DFT (r2SCAN) run on AlSeF₇ (space group P1), nonmagnetic calculation finished: atomic volume = 15.4 A^3/atom
DFT (r2SCAN) run on Mn₃YO₅ (space group P3m1) finished: atomic volume = 12.8 A^3/atom